At the DFT-PBE level, a P substitutional on Si (site 4 of 4) in GeSi7 (#115) (-3% biaxial strain in the (001) plane, 1/28 doping) shows a lattice constant a of 3.780 Å, a lattice constant c of 11.17 Å, a mean distance from the doped site to its 4 nearest neighbours of 2.339 Å and a change in volume per atom of -0.387 %.
According to rev-vdW-DF2, a Br substitutional on Te in 2H-tungsten telluride (1/16 substitution) has a lattice constant a of 3.516 Å, a lattice constant c of 14.20 Å, a mean distance from the doped site to its 3 nearest neighbours of 2.630 Å and a change in volume per atom of -0.437 %.
According to DFT-r2SCAN, Sn2Pb3S5 (#12) has a lattice constant a of 13.87 Å, a lattice constant b of 4.180 Å and a lattice constant c of 10.24 Å.
At the rev-vdW-DF2 level, PtTiS2Se2 (#156) shows a lattice constant a of 3.556 Å and a lattice constant c of 11.47 Å.
At the DFT-PBEsol level, GeSi3 (Cmcm) shows a lattice constant a of 7.758 Å, a lattice constant b of 10.96 Å and a lattice constant c of 3.885 Å.
According to DFT-PBE, a Ti substitutional on Ga in zinc-blende gallium bismuthide (1/16 substitution) has a lattice constant a of 6.458 Å, a mean distance from the doped site to its 4 nearest neighbours of 2.788 Å and a change in volume per atom of 0.265 %.
According to PBE+D3(BJ), Nb2S3Se (#156) has a lattice constant a of 3.329 Å and a lattice constant c of 11.68 Å.
At the DFT-PBEsol level, a Ni substitutional on Ti (site 1 of 3) in Ti3SrBa2O9 (#99) (1/6 substitution) shows a lattice constant a of 3.927 Å, a lattice constant c of 11.75 Å, a mean distance from the doped site to its 6 nearest neighbours of 1.924 Å and a change in volume per atom of -2.358 %.
At the DFT-r2SCAN level, a Ta substitutional on Zr in Zr2Hf2CN3 (#166) (1/8 substitution) shows a lattice constant a of 3.233 Å, a lattice constant c of 31.62 Å, a mean distance from the doped site to its 6 nearest neighbours of 2.259 Å and a change in volume per atom of -0.817 %.
According to DFT-PBEsol, a P substitutional on Si (site 2 of 5) in GeSi5 (#51) (1/40 substitution) has a lattice constant a of 3.870 Å, a lattice constant b of 3.879 Å, a lattice constant c of 16.35 Å, a mean distance from the doped site to its 4 nearest neighbours of 2.369 Å and a change in volume per atom of -0.484 %.
According to DFT-PBE, a Zn substitutional on Ca in CaLu2S4 (#141) (1/4 substitution) has a lattice constant a of 7.913 Å, a lattice constant c of 11.25 Å, a mean distance from the doped site to its 4 nearest neighbours of 2.457 Å and a change in volume per atom of -3.104 %.
At the rev-vdW-DF2 level, AlSb2BiTe5 (P3m1) shows a lattice constant a of 4.335 Å and a lattice constant c of 17.35 Å.
At the DFT-PBEsol level, Cu2LaGe2 (#139) shows a lattice constant a of 4.177 Å, a lattice constant c of 10.09 Å, a density of 7.762 g/cm³, a mean distance to the nearest neighbour of 2.594 Å and a shortest distance between two atoms of 2.439 Å. Experimentally, Cu2LaGe2 (I4/mmm) has a = 4.265, c = 10.17 Å (CeAl2Ga2 type).
At the DFT-r2SCAN level, Cd5S4Se (#44) shows a lattice constant a of 4.195 Å, a lattice constant b of 20.99 Å, a lattice constant c of 5.930 Å, a density of 4.893 g/cm³, a mean distance to the nearest neighbour of 2.556 Å and a shortest distance between two atoms of 2.545 Å.
According to DFT-PBEsol, an As substitutional on S (next to 1 Cd and 3 Mg) in CdMgS2 (#160) (1/14 substitution) has a lattice constant a of 4.105 Å, a lattice constant c of 19.67 Å, a mean distance from the doped site to its 4 nearest neighbours of 2.604 Å and a change in volume per atom of 1.207 %.
At the DFT-PBEsol level, a Si substitutional in a sheet of carbon (C) (1/32 substitution) shows a lattice constant a of 2.480 Å, a height between the outermost atoms of 1.246 Å, a mean distance from the doped site to its 3 nearest neighbours of 1.755 Å and a change in area per atom of 1.584 %.
According to DFT-PBE, Zn substituting for Al (4-fold site) in Al4GeO8 (C2/m) (25% Zn) has a lattice constant a of 12.21 Å, a lattice constant b of 2.942 Å, a lattice constant c of 9.430 Å, a mean distance from the doped site to its 4 nearest neighbours of 1.927 Å and a change in volume per atom of 3.720 %.
At the DFT-PBEsol level, a Zr substitutional on Hf in C15 Zn2Hf (#227) (1/8 substitution) shows a lattice constant a of 7.242 Å, a mean distance from the doped site to its 16 nearest neighbours of 3.040 Å and a change in volume per atom of 0.288 %.
At the DFT-PBEsol level, NiCoFe (#156) shows a lattice constant a of 2.460 Å, a lattice constant c of 6.101 Å, a density of 9.006 g/cm³, a mean distance to the nearest neighbour of 2.460 Å and a mean distance from Fe to its 12 nearest neighbours of 2.475 Å.
According to DFT-PBEsol, SiGe15 (#156) has a lattice constant a of 4.003 Å and a lattice constant c of 26.23 Å.
According to DFT-r2SCAN, a Ti substitutional on Sc in CuScSTe (#25) (1/8 substitution) has a lattice constant a of 4.013 Å, a lattice constant b of 4.770 Å, a lattice constant c of 4.501 Å, a mean distance from the doped site to its 2 nearest neighbours of 2.363 Å and a change in volume per atom of -0.871 %.
According to DFT-r2SCAN, Al6P5N (#157) has a lattice constant a of 6.454 Å and a lattice constant c of 6.098 Å.
At the DFT-PBE level, tetragonal strontium zirconium oxide (#140) shows a lattice constant a of 5.815 Å, a lattice constant c of 8.403 Å, a density of 5.303 g/cm³, a mean distance to the nearest neighbour of 2.210 Å and a mean distance from Zr to its 6 nearest neighbours of 2.106 Å. Experimentally, it has a = 5.85, c = 8.295 Å (tetragonal, high-temperature form, above 900 C) and a density of 5.3 g/cm³ (tetragonal perovskite, 1173 K, theoretical density).
According to DFT-PBE, a Ga substitutional on Zn in zinc thiochromite (ZnCr2S4) (#141) (1/4 substitution) has a lattice constant a of 7.088 Å, a lattice constant c of 10.02 Å, a mean distance from the doped site to its 4 nearest neighbours of 2.353 Å and a change in volume per atom of -0.381 %.